Computed values

Q: What does r²SCAN give for an Al2S3(0001) slab in R-3c (10.9 Å film)?
A: The E_vac − E_CBM is 5.58 eV.

Q: What does r²SCAN give for the (11-20) surface of W2CO in P3m1 (7.3 Å film)?
A: The E_vac − E_CBM is 4.39 eV.

Q: What does PBEsol give for a BaAlSiH(11-20) slab in P3m1 (4.3 Å film)?
A: The E_vac − E_CBM is 3.11 eV.

Task: estimate the PBE+D3(BJ) result for an ultrathin sheet of GaS in R-3m (2 layers).
Answer: E_vac − E_CBM 3.83 eV

Task: estimate the HSE06@PBE result for an α-quartz SiO2(0001) slab in P3221 (5.5 Å film).
Answer: E_vac − E_CBM 4.36 eV
Experimentally, SiO2 (amorphous) has an electron affinity of 0.9 eV (300 K, approximate).

Q: What does PBE give for a Cd2PI(11-20) slab in R3m (8.7 Å film)?
A: The E_vac − E_CBM is 3.86 eV.

Task: estimate the PBE result for a TiO2(001) slab in Pnma (9.1 Å film).
Answer: E_vac − E_CBM 4.11 eV
When TiO2 (phase not stated) is measured, the electron affinity is 4.2 eV (approximate, solar cell photoanode).

Task: estimate the PBEsol result for a monoclinic ZrO2(010) slab (7.8 Å film).
Answer: E_vac − E_CBM 1.53 eV
As measured, ZrO2 (phase not stated) has an electron affinity of 2.07 eV.

Q: What does PBEsol give for a (110)-oriented slab of CuCl (about 9 Å thick)?
A: The E_vac − E_CBM is 4.13 eV.

Task: estimate the rVV10 result for an ultrathin sheet of PbSnO2 in Pmm2 (1 layer) (remark: doubtful).
Answer: E_vac − E_CBM 2.75 eV

Q: What does PBE+D3(BJ) give for an Al3N2As(100) slab in Imm2 (8.2 Å film)?
A: The E_vac − E_CBM is 3.65 eV.

Task: estimate the WC result for an AlGaO3(11-20) slab in R3c (7.3 Å film).
Answer: E_vac − E_CBM 4.82 eV

Q: What does r²SCANh give for a 3R-CuInO2(11-20) slab (8.3 Å film)?
A: The E_vac − E_CBM is 3.72 eV.

Task: estimate the r²SCAN result for an ultrathin sheet of HfSSe in Cm (1 layer).
Answer: E_vac − E_CBM 5.00 eV

Task: estimate the HSE06@PBE result for an ultrathin sheet of Ge2SSe in P21/m (2 layers).
Answer: E_vac − E_CBM 3.33 eV

Task: estimate the PBE result for a CsGaS2-mC16(001) slab (13.8 Å film).
Answer: E_vac − E_CBM 2.59 eV